| crystal | system | functional | remark | excess normal force per unit width per face along the 5.01 Å cell edge (positive in tension) [N/m] | excess in-plane normal force per unit width per face perpendicular to the 5.01 Å cell edge (positive in tension) [N/m] | excess shear stress abs(σ12) per slab surface (axis 1 along the 5.01 Å lattice vector) [N/m] |
|---|---|---|---|---|---|---|
| unsupported (101) nanosheet comprising 5 cationic layers of orthorhombic Pca21-HfO2 | bulk polarization along c, pristine surfaces | r²SCAN+rVV10 | not checked against measurements; includes the effect of the field from its faces' net charge; it may have no barrier to the lower form; only metastable | -1.83 | 4.13 | 0.05 |